Relaxed structures from a DFT study of interstitial H near the interface of amorphous Al2O3 on monolayer WSe2

They can include metastable forms and reference structures, such as a clean host or a free molecule. Learned potentials proposed many of the starting structures, and made any amorphous part.

A periodic cell (Al64H9O100Se32W16, charge +1), relaxed in r2SCAN+rVV10:
221
Lattice="13.1978 0 0 0 11.4296 0 0 0 19.3007" pbc="T T T"
H 4.075 1.197 0.192
Se 7.398 1.112 1.518
Se 2.385 3.962 1.536
Se 5.729 3.962 1.532
Se 4.061 6.788 1.516
Se 7.383 6.79 1.523
Se 2.392 9.644 1.505
Se 5.722 9.646 1.484
Se 9.025 9.665 1.529
Se 12.299 9.672 1.548
Se 0.75 1.083 1.571
Se 10.667 1.096 1.57
Se 9.009 3.962 1.583
Se 12.297 3.973 1.609
Se 0.739 6.804 1.554
Se 10.659 6.821 1.575
Se 4.061 1.111 1.681
W 2.362 0.095 3.207
W 5.781 0.106 3.178
W 9.006 0.142 3.207
W 12.31 0.139 3.233
W 0.776 2.995 3.241
W 7.353 2.994 3.223
W 10.65 2.994 3.246
W 4.058 3.08 3.215
W 2.411 5.849 3.203
W 5.725 5.857 3.197
W 9.01 5.865 3.235
W 0.763 8.716 3.202
W 4.064 8.711 3.159
W 7.352 8.703 3.171
W 10.659 8.717 3.225
W 12.297 5.87 3.25
Se 4.077 1.089 4.81
Se 4.069 6.816 4.846
Se 5.704 9.65 4.838
Se 8.977 9.653 4.85
Se 0.766 1.082 4.897
Se 7.36 1.083 4.886
Se 10.644 1.077 4.897
Se 8.994 3.949 4.905
Se 2.413 3.968 4.91
Se 5.714 3.971 4.894
Se 12.309 3.95 4.915
Se 0.773 6.815 4.869
Se 7.35 6.827 4.876
Se 10.649 6.826 4.915
Se 2.435 9.633 4.859
Se 12.314 9.663 4.89
H 1.405 7.552 7.05
H 1.678 11.243 7.223
H 9.54 6.237 7.49
O 12.321 0.534 7.681
H 7.426 8.405 7.778
O 6.953 9.257 7.79
O 9.695 10.221 7.776
O 1.466 10.509 7.816
O 1.392 2.141 7.908
O 9.446 5.396 7.943
O 1.321 7.589 8.016
Al 10.611 0.354 8.097
O 6.848 6.063 8.123
O 4.208 7.435 8.125
O 9.077 1.083 8.223
O 6.587 0.362 8.279
O 11.645 3.184 8.33
O 7.053 3.329 8.316
O 12.027 5.951 8.328
O 12.118 8.914 8.34
O 4.268 1.864 8.4
Al 8.01 10.809 8.371
Al 12.956 2.114 8.456
O 4.375 4.663 8.533
Al 5.306 8.864 8.511
O 4.202 10.228 8.611
Al 12.988 10.506 8.594
Al 5.359 3.225 8.712
Al 12.855 7.338 8.736
Al 10.91 4.69 8.834
Al 7.927 4.906 8.811
Al 5.35 6.234 8.899
Al 5.036 0.34 8.985
Al 2.596 1.942 9.086
Al 8.245 2.284 9.116
Al 2.72 7.26 9.061
Al 10.552 9.378 9.059
Al 2.426 10.209 9.375
O 9.301 3.649 9.534
O 11.336 10.967 9.658
O 5.927 7.939 9.84
O 2.283 5.776 9.872
O 9.734 8.136 9.885
O 2.678 0.409 10.025
O 0.702 10.006 10.032
O 8.325 10.41 10.112
O 13.127 1.666 10.227
Al 3.578 4.54 10.198
O 2.868 8.6 10.228
O 2.446 3.115 10.433
O 5.259 3.307 10.536
O 0.086 7.353 10.486
O 7.7 1.671 10.643
O 5.075 0.549 10.73
O 7.572 4.955 10.661
O 10.624 5.439 10.657
O 4.89 5.844 10.657
Al 0.978 5.904 11.131
Al 8.486 8.885 11.127
Al 11.925 0.653 11.157
Al 9.208 4.37 11.244
O 0.035 4.379 11.272
Al 10.662 7.183 11.295
Al 13.15 9.137 11.393
Al 8.52 0.209 11.453
Al 0.879 2.715 11.511
Al 5.719 7.584 11.518
Al 6.109 1.739 11.553
Al 5.999 4.674 11.593
Al 3.493 0.523 11.669
O 10.205 0.852 11.662
O 11.422 8.786 11.714
O 9.045 7.381 11.988
Al 2.957 8.578 12.019
O 6.862 8.853 12.044
O 10.41 3.399 12.165
Al 11.698 4.647 12.184
O 12.605 10.76 12.252
O 3.574 10.274 12.413
O 1.839 0.934 12.55
O 1.986 6.155 12.499
O 9.035 10.014 12.499
O 7.026 0.364 12.565
O 1.276 8.795 12.565
O 12.524 1.773 12.652
O 6.571 3.216 12.655
O 6.413 6.274 12.657
O 11.637 6.4 12.67
O 4.353 7.712 12.656
O 4.281 1.81 12.803
O 4.476 4.692 13.045
O 1.772 3.389 13.075
O 8.72 5.03 13.135
Al 10.795 9.927 13.081
Al 10.56 1.848 13.231
Al 8.075 6.668 13.18
Al 0.286 0.429 13.485
Al 7.347 9.575 13.623
Al 2.607 5.052 13.72
O 8.702 2.128 13.797
O 12.195 4.217 13.841
Al 4.978 6.391 13.826
Al 2.713 1.889 13.894
Al 5.168 3.138 13.925
Al 7.92 3.694 13.897
O 10.779 0.008 14.06
Al 3.924 10.299 14.14
Al 7.477 0.926 14.152
Al 11.786 6.995 14.302
Al 1.152 8.901 14.303
Al 0.463 3.486 14.382
O 7.87 7.957 14.374
O 10.951 8.617 14.387
O 5.549 9.882 14.646
O 0.466 10.479 14.726
O 7.897 10.8 14.811
O 3.304 0.385 14.867
O 6.107 1.732 14.943
O 0.912 1.795 14.867
O 6.529 4.237 14.874
O 3.541 6.13 14.854
O 2.85 9.034 14.865
O 10.962 2.25 14.995
O 3.644 3.111 14.978
O 0.192 7.572 14.966
O 1.394 4.838 15.054
Al 11.19 3.995 15.334
O 11.086 5.881 15.501
O 5.828 6.875 15.48
Al 10.611 0.579 15.744
O 9.393 4.116 15.942
Al 7.544 7.569 16.116
Al 10.541 8.876 16.131
O 12.783 3.55 16.261
O 8.935 1.135 16.435
Al 4.373 6.37 16.366
Al 5.739 10.079 16.422
O 12.213 0.449 16.562
Al 3.177 0.455 16.628
Al 6.601 4.642 16.574
O 9.39 7.639 16.551
O 9.903 10.407 16.552
Al 0.164 10.502 16.552
Al 8.212 10.843 16.563
Al 6.061 1.7 16.712
Al 0.237 1.786 16.658
Al 3.597 3.426 16.727
Al 0.871 4.758 16.726
Al 9.639 5.868 16.695
Al 3.004 8.899 16.679
Al 0.163 7.74 16.788
O 7.752 5.911 16.916
O 12.128 9.004 16.904
O 7.157 9.151 16.85
Al 8.941 2.76 17.026
O 4.826 4.731 17.015
O 1.319 9.107 17.037
O 4.038 10.332 16.991
O 6.567 0.087 17.113
O 1.482 0.448 17.099
O 4.301 1.801 17.21
O 7.126 3.041 17.277
O 2.018 3.591 17.392
O 3.728 7.548 17.387
O 0.348 6.203 17.499
O 10.201 2.817 18.243
O 10.484 5.424 18.185
H 11.403 5.723 18.202
H 11.726 2.319 18.333
O 12.732 2.133 18.403
H 10.395 3.783 18.393
H 13.106 2.903 18.854

A periodic cell (Al64H9O100Se32W16, net moment 1 μB), relaxed in r2SCAN+rVV10:
221
Lattice="13.1978 0 0 0 11.4296 0 0 0 19.3007" pbc="T T T"
H 3.98 11.146 0.365
Se 3.992 0.907 1.419
Se 7.317 1.001 1.541
Se 3.997 6.661 1.542
Se 2.328 9.531 1.534
Se 5.659 9.533 1.514
Se 8.96 9.552 1.547
Se 0.704 0.976 1.593
Se 10.605 0.992 1.591
Se 2.355 3.827 1.59
Se 5.632 3.825 1.587
Se 8.94 3.851 1.605
Se 12.239 3.869 1.637
Se 0.684 6.685 1.586
Se 7.308 6.671 1.553
Se 10.597 6.71 1.611
Se 12.239 9.56 1.567
W 2.375 0.017 3.195
W 5.641 0.027 3.169
W 8.938 0.024 3.223
W 12.254 0.024 3.249
W 7.287 2.882 3.246
W 2.354 5.739 3.239
W 5.653 5.745 3.234
W 0.692 8.604 3.229
W 4.001 8.583 3.178
W 7.296 8.591 3.197
W 10.596 8.614 3.248
W 0.715 2.886 3.265
W 3.992 2.928 3.303
W 10.587 2.891 3.268
W 8.942 5.752 3.262
W 12.239 5.759 3.282
Se 5.631 9.557 4.838
Se 0.731 0.963 4.891
Se 4.013 0.968 4.87
Se 7.274 0.962 4.88
Se 10.582 0.966 4.909
Se 8.929 3.836 4.929
Se 12.248 3.836 4.939
Se 5.658 3.858 4.937
Se 0.713 6.709 4.902
Se 4.005 6.707 4.883
Se 7.286 6.721 4.902
Se 10.585 6.721 4.935
Se 2.38 9.541 4.855
Se 8.913 9.547 4.873
Se 12.253 9.559 4.914
Se 2.341 3.859 4.954
H 1.409 7.514 7.035
H 1.734 11.108 7.108
H 9.552 6.227 7.44
O 12.352 0.56 7.675
H 7.452 8.465 7.735
O 6.971 9.311 7.785
O 9.714 10.252 7.764
O 1.489 10.506 7.821
O 1.404 2.212 7.911
O 9.459 5.411 7.938
O 1.331 7.589 8.001
Al 10.633 0.387 8.056
O 6.865 6.093 8.131
O 4.223 7.469 8.119
O 9.099 1.11 8.223
O 6.615 0.417 8.304
O 11.646 3.195 8.342
O 7.065 3.36 8.316
O 12.041 5.966 8.34
O 12.135 8.938 8.345
O 4.282 1.898 8.398
Al 12.973 2.144 8.449
Al 8.033 10.85 8.363
O 4.387 4.698 8.531
Al 5.325 8.897 8.492
O 4.226 10.263 8.611
Al 13.009 10.532 8.583
Al 5.371 3.26 8.698
Al 12.868 7.358 8.728
Al 10.917 4.707 8.83
Al 7.941 4.931 8.809
Al 5.363 6.267 8.891
Al 5.054 0.377 8.983
Al 2.733 7.288 9.048
Al 2.608 1.977 9.076
Al 8.251 2.305 9.108
Al 10.569 9.415 9.052
Al 2.45 10.241 9.369
O 9.308 3.673 9.534
O 11.355 11 9.645
O 5.941 7.978 9.829
O 2.306 5.807 9.873
O 9.752 8.171 9.879
O 2.696 0.442 10.018
O 0.722 10.045 10.027
O 8.347 10.442 10.104
O 13.149 1.694 10.223
Al 3.599 4.569 10.198
O 2.882 8.63 10.217
O 2.468 3.144 10.434
O 5.274 3.342 10.529
O 0.108 7.384 10.478
O 7.721 1.704 10.647
O 5.091 0.583 10.728
O 7.588 4.985 10.661
O 10.633 5.465 10.654
O 4.912 5.88 10.652
Al 11.942 0.679 11.142
Al 0.997 5.934 11.126
Al 8.504 8.916 11.117
Al 9.219 4.393 11.24
O 0.05 4.409 11.262
Al 10.677 7.212 11.284
Al 8.539 0.239 11.447
Al 13.168 9.166 11.381
Al 0.896 2.746 11.502
Al 5.735 7.611 11.504
Al 6.128 1.769 11.552
Al 6.015 4.704 11.589
Al 3.509 0.559 11.663
O 10.225 0.878 11.655
O 11.442 8.814 11.706
O 9.061 7.411 11.979
Al 2.977 8.616 12.008
O 6.879 8.882 12.032
O 10.427 3.426 12.157
Al 11.713 4.677 12.172
O 12.621 10.789 12.243
O 3.593 10.309 12.405
O 1.857 0.961 12.544
O 2 6.176 12.498
O 9.055 10.043 12.489
O 7.044 0.388 12.561
O 12.541 1.801 12.644
O 4.369 7.743 12.642
O 1.295 8.824 12.554
O 6.59 3.246 12.651
O 6.43 6.307 12.65
O 11.655 6.43 12.658
O 4.299 1.841 12.799
O 4.497 4.723 13.029
O 1.784 3.416 13.065
O 8.737 5.059 13.132
Al 10.815 9.956 13.072
Al 10.58 1.875 13.221
Al 8.092 6.698 13.17
Al 0.303 0.459 13.476
Al 7.358 9.608 13.612
Al 2.624 5.071 13.716
O 8.72 2.156 13.782
O 12.21 4.246 13.829
Al 4.992 6.423 13.815
Al 2.728 1.917 13.893
Al 5.186 3.17 13.919
Al 7.942 3.724 13.903
O 10.799 0.035 14.053
Al 7.498 0.955 14.148
Al 3.941 10.334 14.135
Al 11.802 7.024 14.291
Al 1.171 8.929 14.293
Al 0.475 3.513 14.374
O 7.886 7.988 14.361
O 10.967 8.645 14.378
O 5.572 9.914 14.627
O 0.485 10.508 14.713
O 3.557 6.155 14.841
O 2.871 9.059 14.848
O 7.921 10.827 14.8
O 3.322 0.416 14.865
O 0.934 1.825 14.859
O 6.131 1.766 14.935
O 6.543 4.271 14.867
O 10.977 2.28 14.98
O 3.655 3.158 14.958
O 1.403 4.869 15.043
O 0.207 7.601 14.952
Al 11.204 4.021 15.323
O 11.095 5.907 15.482
O 5.838 6.915 15.466
Al 10.637 0.612 15.737
O 9.399 4.138 15.92
Al 7.559 7.598 16.102
Al 10.561 8.905 16.122
O 12.792 3.577 16.246
O 8.955 1.165 16.416
Al 4.389 6.395 16.354
Al 5.763 10.108 16.406
O 12.242 0.487 16.547
O 9.408 7.667 16.536
O 9.926 10.438 16.545
Al 0.191 10.538 16.542
Al 3.208 0.484 16.637
Al 6.615 4.664 16.571
Al 8.235 10.873 16.553
Al 6.077 1.727 16.709
Al 0.279 1.823 16.662
Al 3.613 3.444 16.718
Al 0.881 4.779 16.716
Al 9.651 5.894 16.677
Al 3.024 8.924 16.666
Al 0.183 7.77 16.777
O 7.179 9.179 16.835
O 7.764 5.94 16.894
O 12.149 9.034 16.89
Al 8.961 2.786 17.02
O 4.838 4.757 17.001
O 1.339 9.135 17.013
O 4.064 10.35 16.963
O 6.59 0.114 17.093
O 1.506 0.466 17.084
O 4.325 1.833 17.167
O 7.148 3.068 17.266
O 2.016 3.583 17.353
O 3.735 7.568 17.373
O 0.37 6.231 17.479
O 10.233 2.832 18.22
O 10.486 5.435 18.16
H 11.394 5.759 18.223
H 11.771 2.34 18.338
O 12.774 2.148 18.395
H 10.419 3.794 18.39
H 13.161 2.871 18.91

A periodic cell (Al64H9O100Se32W16, net moment 1 μB), relaxed in r2SCAN+rVV10:
221
Lattice="13.1978 0 0 0 11.4296 0 0 0 19.3007" pbc="T T T"
H 6.136 1.586 0.375
Se 7.179 0.98 1.424
Se 3.906 0.932 1.543
Se 5.574 3.801 1.549
Se 3.928 6.624 1.528
Se 7.249 6.639 1.543
Se 2.269 9.501 1.541
Se 5.586 9.494 1.508
Se 0.639 0.914 1.61
Se 10.533 0.929 1.615
Se 2.265 3.782 1.562
Se 8.895 3.808 1.585
Se 12.166 3.815 1.64
Se 0.617 6.643 1.582
Se 10.538 6.671 1.611
Se 8.904 9.523 1.57
Se 12.177 9.516 1.588
W 3.928 2.836 3.219
W 7.226 2.833 3.201
W 2.293 5.685 3.222
W 5.584 5.7 3.213
W 3.937 8.537 3.178
W 0.638 8.553 3.234
W 7.23 8.555 3.193
W 2.298 11.395 3.235
W 5.588 11.415 3.17
W 0.645 2.836 3.265
W 10.516 2.837 3.272
W 8.88 5.703 3.25
W 12.177 5.71 3.28
W 10.535 8.56 3.264
W 8.913 11.384 3.295
W 12.195 11.407 3.274
Se 5.57 9.507 4.837
Se 0.668 0.926 4.914
Se 3.963 0.924 4.879
Se 7.216 0.928 4.867
Se 10.54 0.928 4.95
Se 2.303 3.792 4.914
Se 5.585 3.787 4.88
Se 8.85 3.788 4.913
Se 12.183 3.79 4.939
Se 0.658 6.646 4.9
Se 3.943 6.648 4.871
Se 7.215 6.665 4.885
Se 10.521 6.659 4.934
Se 2.321 9.475 4.872
Se 8.853 9.469 4.908
Se 12.198 9.5 4.926
H 1.435 7.618 7.032
H 1.733 11.172 7.131
H 9.563 6.238 7.432
O 12.362 0.582 7.677
H 7.461 8.488 7.729
O 6.98 9.334 7.782
O 9.723 10.269 7.76
O 1.5 10.535 7.818
O 1.418 2.219 7.908
O 9.47 5.424 7.934
Al 10.643 0.405 8.044
O 1.347 7.621 7.998
O 6.88 6.115 8.132
O 4.236 7.49 8.112
O 9.109 1.128 8.224
O 6.627 0.437 8.305
O 11.664 3.22 8.343
O 7.078 3.38 8.315
O 12.05 5.992 8.336
O 12.149 8.961 8.343
O 4.295 1.918 8.397
Al 12.986 2.163 8.448
Al 8.044 10.871 8.363
O 4.402 4.719 8.528
Al 5.336 8.919 8.489
O 4.236 10.285 8.606
Al 13.019 10.555 8.587
Al 5.384 3.28 8.697
Al 12.882 7.381 8.723
Al 10.931 4.73 8.829
Al 7.954 4.95 8.808
Al 5.377 6.289 8.889
Al 5.066 0.397 8.983
Al 2.747 7.312 9.044
Al 10.58 9.436 9.049
Al 2.622 1.996 9.075
Al 8.264 2.325 9.108
Al 2.462 10.263 9.367
O 9.322 3.691 9.534
O 11.366 11.02 9.642
O 5.95 8.001 9.826
O 2.317 5.829 9.864
O 9.767 8.191 9.878
O 2.71 0.463 10.018
O 0.736 10.065 10.027
O 8.361 10.461 10.103
O 13.163 1.713 10.221
Al 3.611 4.592 10.193
O 2.898 8.652 10.216
O 2.479 3.167 10.429
O 5.287 3.362 10.528
O 0.124 7.404 10.473
O 7.734 1.723 10.647
O 4.924 5.901 10.649
O 5.105 0.601 10.728
O 7.601 5.004 10.66
O 10.647 5.486 10.652
Al 11.955 0.698 11.139
Al 1.012 5.954 11.121
Al 8.52 8.937 11.117
Al 9.233 4.414 11.239
O 0.064 4.43 11.258
Al 10.692 7.232 11.281
Al 8.554 0.259 11.446
Al 13.184 9.185 11.38
Al 0.909 2.767 11.5
Al 5.75 7.633 11.502
Al 6.142 1.788 11.551
Al 6.027 4.724 11.587
Al 3.524 0.578 11.663
O 10.239 0.899 11.654
O 11.458 8.833 11.705
O 9.077 7.431 11.978
Al 2.994 8.638 12.007
O 6.894 8.903 12.03
O 10.442 3.446 12.155
Al 11.727 4.697 12.17
O 12.636 10.809 12.241
O 3.609 10.329 12.406
O 1.874 0.979 12.545
O 2.018 6.192 12.491
O 9.072 10.063 12.488
O 7.059 0.407 12.561
O 12.557 1.822 12.642
O 6.605 3.266 12.649
O 6.445 6.329 12.647
O 4.384 7.764 12.641
O 1.312 8.843 12.553
O 11.672 6.451 12.655
O 4.315 1.86 12.798
O 4.515 4.744 13.026
O 1.799 3.435 13.062
O 8.751 5.08 13.129
Al 10.832 9.977 13.07
Al 10.595 1.896 13.219
Al 8.107 6.718 13.168
Al 0.319 0.479 13.474
Al 7.375 9.629 13.61
Al 2.641 5.09 13.712
O 8.736 2.176 13.78
O 12.225 4.266 13.826
Al 5.008 6.444 13.812
Al 2.744 1.937 13.893
Al 5.202 3.19 13.917
Al 7.957 3.744 13.9
O 10.816 0.056 14.051
Al 7.514 0.976 14.148
Al 3.958 10.357 14.137
Al 11.82 7.046 14.287
Al 1.189 8.951 14.292
Al 0.492 3.534 14.37
O 7.903 8.009 14.36
O 10.984 8.666 14.375
O 5.587 9.937 14.631
O 0.501 10.529 14.711
O 3.574 6.174 14.839
O 7.938 10.847 14.798
O 3.34 0.438 14.868
O 0.951 1.846 14.856
O 6.148 1.788 14.935
O 6.56 4.292 14.864
O 0.225 7.623 14.949
O 2.888 9.082 14.85
O 10.994 2.3 14.978
O 3.67 3.182 14.953
O 1.418 4.891 15.037
Al 11.222 4.042 15.321
O 11.113 5.928 15.478
O 5.856 6.936 15.463
Al 10.654 0.632 15.735
O 9.418 4.16 15.918
Al 7.577 7.619 16.1
Al 10.579 8.926 16.12
O 12.81 3.598 16.244
O 8.972 1.185 16.413
Al 4.406 6.416 16.352
Al 5.779 10.129 16.41
O 12.259 0.509 16.546
O 9.426 7.688 16.534
O 9.944 10.459 16.542
Al 0.208 10.56 16.541
Al 3.226 0.506 16.642
Al 6.634 4.685 16.568
Al 8.252 10.892 16.55
Al 6.094 1.75 16.71
Al 0.297 1.843 16.657
Al 3.632 3.468 16.713
Al 0.898 4.802 16.711
Al 9.67 5.915 16.673
Al 3.042 8.947 16.668
Al 0.2 7.791 16.774
O 7.196 9.2 16.834
O 7.783 5.961 16.891
O 12.166 9.055 16.888
Al 8.983 2.806 17.016
O 4.858 4.779 16.998
O 1.357 9.156 17.012
O 4.081 10.373 16.972
O 6.61 0.135 17.093
O 1.523 0.487 17.08
O 4.342 1.858 17.161
O 7.169 3.09 17.263
O 2.036 3.612 17.349
O 3.755 7.59 17.371
O 0.388 6.253 17.476
O 10.254 2.845 18.217
O 10.51 5.45 18.151
H 11.417 5.776 18.215
H 11.805 2.358 18.346
O 12.806 2.167 18.396
H 10.443 3.806 18.387
H 0.003 2.885 18.91

A periodic cell (Al64H9O100Se32W16, net moment 1 μB), relaxed in r2SCAN+rVV10:
221
Lattice="13.1978 0 0 0 11.4296 0 0 0 19.3007" pbc="T T T"
H 5.195 1.633 0.387
Se 4.14 1.03 1.414
Se 7.406 0.999 1.542
Se 2.4 3.842 1.548
Se 5.737 3.858 1.547
Se 4.07 6.685 1.524
Se 7.391 6.688 1.54
Se 5.721 9.551 1.501
Se 9.039 9.563 1.546
Se 0.793 0.964 1.617
Se 10.684 0.994 1.598
Se 9.025 3.86 1.596
Se 12.308 3.872 1.636
Se 0.755 6.704 1.58
Se 10.674 6.721 1.605
Se 2.404 9.575 1.553
Se 12.316 9.572 1.584
W 5.72 0.042 3.164
W 9.018 0.03 3.231
W 4.074 2.887 3.187
W 7.371 2.894 3.229
W 2.434 5.74 3.214
W 5.726 5.757 3.21
W 0.774 8.609 3.237
W 4.072 8.601 3.175
W 7.364 8.605 3.184
W 2.402 0.005 3.289
W 12.321 0.035 3.268
W 0.788 2.889 3.257
W 10.657 2.895 3.271
W 9.018 5.759 3.253
W 12.311 5.766 3.276
W 10.668 8.617 3.251
Se 5.705 9.564 4.829
Se 0.772 0.988 4.934
Se 4.091 0.986 4.859
Se 7.343 0.975 4.877
Se 10.644 0.976 4.922
Se 2.449 3.841 4.896
Se 5.705 3.845 4.878
Se 8.996 3.846 4.925
Se 12.325 3.845 4.934
Se 0.796 6.696 4.891
Se 4.081 6.705 4.863
Se 7.352 6.724 4.886
Se 10.657 6.722 4.934
Se 2.451 9.512 4.897
Se 8.979 9.546 4.873
Se 12.324 9.557 4.921
H 1.381 7.494 7.04
H 1.702 11.115 7.116
H 9.526 6.232 7.446
O 12.33 0.561 7.686
H 7.426 8.466 7.745
O 6.947 9.312 7.792
O 9.689 10.255 7.772
O 1.463 10.505 7.824
O 1.379 2.219 7.92
O 9.432 5.414 7.942
O 1.303 7.588 8.005
Al 10.61 0.391 8.065
O 6.838 6.095 8.132
O 4.196 7.471 8.122
O 9.074 1.113 8.228
O 6.59 0.42 8.306
O 11.618 3.195 8.345
O 7.039 3.362 8.319
O 12.015 5.966 8.346
O 4.256 1.899 8.403
O 12.108 8.939 8.354
Al 8.008 10.853 8.367
Al 12.947 2.147 8.456
O 4.36 4.699 8.535
Al 5.299 8.899 8.498
O 4.201 10.266 8.613
Al 12.983 10.531 8.59
Al 5.344 3.262 8.702
Al 12.841 7.359 8.735
Al 10.89 4.708 8.834
Al 7.914 4.934 8.812
Al 5.336 6.268 8.894
Al 5.029 0.379 8.986
Al 2.583 1.98 9.082
Al 8.224 2.307 9.111
Al 2.705 7.289 9.052
Al 10.541 9.418 9.06
Al 2.424 10.243 9.372
O 9.281 3.675 9.537
O 11.328 11.002 9.652
O 5.915 7.979 9.833
O 2.28 5.809 9.879
O 9.723 8.172 9.883
O 2.67 0.444 10.021
O 0.697 10.046 10.033
O 8.319 10.444 10.109
O 13.122 1.697 10.229
Al 3.574 4.571 10.204
O 2.856 8.633 10.22
O 2.442 3.146 10.441
O 5.248 3.344 10.533
O 0.083 7.385 10.484
O 5.064 0.584 10.732
O 7.694 1.706 10.65
O 7.56 4.987 10.664
O 10.605 5.466 10.659
O 4.886 5.882 10.655
Al 11.915 0.68 11.148
Al 0.97 5.933 11.131
Al 8.475 8.918 11.121
Al 9.191 4.395 11.244
O 0.022 4.41 11.267
Al 10.647 7.213 11.289
Al 13.142 9.166 11.386
Al 8.512 0.24 11.451
Al 0.869 2.748 11.506
Al 5.707 7.611 11.508
Al 6.102 1.77 11.556
Al 5.989 4.706 11.593
Al 3.482 0.559 11.667
O 10.197 0.88 11.659
O 11.415 8.814 11.71
O 9.032 7.412 11.983
Al 2.95 8.619 12.012
O 6.849 8.883 12.036
O 10.399 3.427 12.161
Al 11.685 4.677 12.178
O 12.594 10.788 12.248
O 3.567 10.309 12.41
O 1.83 0.959 12.549
O 1.97 6.173 12.505
O 9.027 10.043 12.493
O 7.017 0.39 12.565
O 4.34 7.743 12.646
O 1.269 8.824 12.559
O 12.513 1.8 12.65
O 6.563 3.247 12.654
O 6.402 6.308 12.654
O 11.625 6.43 12.663
O 4.271 1.841 12.803
O 4.47 4.724 13.03
O 1.754 3.415 13.07
O 8.709 5.06 13.134
Al 10.787 9.956 13.076
Al 10.551 1.875 13.225
Al 8.064 6.698 13.174
Al 0.276 0.457 13.481
Al 7.33 9.607 13.616
Al 2.595 5.068 13.722
O 8.693 2.156 13.784
O 12.181 4.245 13.835
Al 4.962 6.423 13.818
Al 2.701 1.917 13.896
Al 5.159 3.171 13.921
Al 7.917 3.725 13.91
O 10.769 0.034 14.056
Al 3.913 10.334 14.141
Al 7.471 0.956 14.153
Al 11.773 7.023 14.296
Al 1.143 8.927 14.299
Al 0.446 3.511 14.378
O 7.857 7.988 14.366
O 10.938 8.645 14.382
O 5.541 9.914 14.636
O 0.456 10.505 14.717
O 3.528 6.153 14.846
O 7.891 10.826 14.803
O 3.295 0.416 14.87
O 0.905 1.823 14.863
O 6.103 1.768 14.938
O 6.514 4.273 14.87
O 2.843 9.06 14.857
O 10.948 2.279 14.985
O 3.625 3.162 14.956
O 1.373 4.866 15.05
O 0.179 7.599 14.957
Al 11.175 4.02 15.329
O 11.066 5.905 15.488
O 5.809 6.916 15.469
Al 10.606 0.61 15.74
O 9.366 4.138 15.918
Al 7.529 7.598 16.106
Al 10.53 8.905 16.126
O 12.762 3.572 16.256
O 8.921 1.163 16.413
Al 4.36 6.396 16.358
Al 5.731 10.107 16.416
O 12.211 0.483 16.548
O 9.377 7.666 16.539
O 9.895 10.438 16.549
Al 0.16 10.534 16.546
Al 3.177 0.483 16.641
Al 6.586 4.664 16.574
Al 8.203 10.871 16.556
Al 6.048 1.728 16.712
Al 0.248 1.816 16.663
Al 3.583 3.448 16.715
Al 0.85 4.777 16.723
Al 9.62 5.894 16.68
Al 2.994 8.926 16.675
Al 0.152 7.767 16.782
O 7.149 9.179 16.84
O 7.734 5.94 16.898
O 12.118 9.032 16.894
Al 8.932 2.783 17.018
O 4.81 4.758 17.004
O 1.309 9.132 17.019
O 4.033 10.353 16.978
O 6.56 0.114 17.096
O 1.475 0.462 17.083
O 4.292 1.836 17.161
O 7.12 3.068 17.268
O 1.99 3.588 17.36
O 3.708 7.568 17.378
O 0.337 6.229 17.485
O 10.212 2.821 18.21
O 10.454 5.431 18.162
H 11.361 5.757 18.223
H 11.759 2.319 18.349
O 12.759 2.126 18.406
H 10.4 3.782 18.382
H 13.147 2.845 18.924
